trigonal Na₂ThF₆ in P3̄1m, trigonal, point defect Naᵢ (q = 0), 27-atom cell
functional: PBEsol0
remark: doubtful: the moment doesn't fit the electron count, so bands are partly filled on this k-mesh
calculated occupied-unoccupied gap: 0.000 eV
net magnetic moment of the simulation cell (spin only): 0.750 Bohr magnetons
largest local magnetic moment (spin contribution): 0.203 Bohr magnetons

tetragonal CaAuGa₆ in P4/mmm, tetragonal, point defect Li_Au, 1 in 4
functional: r2SCAN
ΔE_sub: 0.61 eV

tetragonal Cs₃IrO₄ in I4/mmm, tetragonal, point defect Pt_Ir, 1 in 4
functional: r2SCAN+rVV10
net magnetic moment of the simulation cell (spin only): 9 Bohr magnetons
largest local magnetic moment (spin contribution): 0.972 Bohr magnetons

orthorhombic GdRu₂B₂ in Fddd, orthorhombic, (010) face, 6.7 Å film
functional: HSE06
remark: doubtful: the run may have ended in a false, metastable or unconverged electronic or spin state
total magnetic moment per atom: 1.40 Bohr magnetons per atom

monoclinic CsNaZnS₂ in C2/c, monoclinic, (001) face, 8.2 Å film
functional: HSE06
CBM depth below vacuum: 1.89 eV

orthorhombic Mg₅TiIr₆ in Immm, orthorhombic, (001) face, 13.0 Å film
functional: HSE06
density of states within about 0.2 eV of the Fermi energy: 0.306 states/eV per atom

orthorhombic Sc₃Au₃Zn₂Sn in Amm2, orthorhombic
functional: PET-MAD-S 1.6 (machine-learned potential)
remark: doubtful: the cell and its end members may not have kept one structure
mixing energy relative to ScAuSn and ScAuZn in the P6̄2m structure: -22.70 meV/atom

orthorhombic VWAsP in Pmn2₁, orthorhombic
functional: r2SCAN
cell length a: 3.321 Å
lattice parameter b: 5.760 Å
c: 6.233 Å
density ρ: 9.491 g cm⁻³
avg. NN distance rNN: 2.413 Å
minimum interatomic distance: 2.370 Å

NbPdGe in P-62m, neutral Nb-on-Ge antisite (next to 3 Nb and 6 Pd), 27-atom cell, from the pure elements
functional: MS-PBEl
remark: doubtful: it includes the strain energy of another functional's geometry
defect formation enthalpy ΔHf: 2.47 eV

Ga2Ge2O7 in C2/m, In substituting for Ge, 1 in 6
functional: r2SCAN+D3(BJ)
calculated widest DOS gap near the Fermi level EF: 2.951 eV
calculated occupied-unoccupied gap: 0.000 eV

Au5Ag2Al in Pbam, (100) surface, 11.2 Å film
functional: r2SCAN
vacuum work function: 4.64 eV

MoSi2-type OsAl₂, (101) face, 8.9 Å film
functional: PBEsol
vacuum work function: 4.41 eV

orthorhombic MgZnO₂ in Pmma, orthorhombic, (100) face, 14.8 Å film
functional: r2SCAN+D4
CBM depth below vacuum: 2.27 eV

hexagonal YScPd in P6̄2m, hexagonal
functional: r2SCAN
density of states within about 0.2 eV of the Fermi energy: 1.134 states/eV per atom

monoclinic In₂AlGa₅Te₄S₄ in Cm, monoclinic
functional: r2SCAN+D3(BJ)
remark: doubtful: the gap is so narrow that the bands may be inverted
harmonic average of the effective mass of holes over crystal directions: 0.283 mₑ

rhombohedral Zr₆Fe₇ in R3̄m, rhombohedral, (101̄1) face, 4.2 Å film
functional: PBEsol+DMFT
long-time d-shell moment in the paramagnet (maximum over sites): 1.864 Bohr magnetons
largest equal-time local magnetic moment of any d shell: 2.381 Bohr magnetons